{"formula": "Ag substituting for Co at the coincidence interface of Si-terminated CoSi2(111) with β-Si3N4(0001)", "case": "one solute atom per 0.49 nm², matched at 4:1 surface cells, rotated by 0°, Si3N4 strained by -1.2% and -1.2%", "xc": "r2SCAN", "remark": "not checked against measurements; an idealized interface, with no sites tried inside the Si3N4; depends on the coverage, as the cell is narrow; the fracture surfaces are metastable", "surface segregation energy of a substitutional solute from bulk CoSi2 onto the CoSi2 fracture surface (< 0 when bound) [eV]": -1.44}